DFT results

[PET-OMAD-S (machine-learned potential)] ordered In0.5Ga0.5N (I-42d): ΔH_f = -0.3 eV per atom
[DFT (PBE)] Al, (110)-oriented slab, thickness ~7 Å, Ag replacing the outermost Al atoms: density of states N(E) averaged over approximately E_F ± 0.2 eV = 0.345 states/eV per atom
[MACE-MPA-0 (machine-learned potential)] (110)-oriented ordered Zr0.5Ti0.5N surface (P4/mmm), d_slab = 8.9 Å: surface energy = 1.3 J m⁻²
[DFT (PBEsol)] (001)-oriented C49 TiSi2 surface, d_slab = 8.9 Å: avg. NN distance r_NN = 2.469 Å, slab thickness between the outermost nuclei = 7.351 Å, minimum interatomic distance = 2.371 Å
[PBEsol+D3] InAlTe3 (Cm), 2D slab, 2-layer stack: WF = 4.9 eV
[DFT (PBEsol)] ordered MgI0.25Br1.75, 2D slab: electron affinity (EA) = 2.2 eV
[PET-OMat-S (machine-learned potential)] FeCoNi2 (Pmmm): K_0 = 188 GPa
[DFT (PBE)] GeSi2O6 (C2), antimony substitutional on germanium, sublattice concentration 1/4: a-axis length = 8.888 Å, lattice parameter b = 4.997 Å, length of lattice vector c = 5.710 Å, average bond length at the dopant site (4 nearest neighbors) = 1.985 Å, per-atom volume change ΔV/V_0 = 3.120 %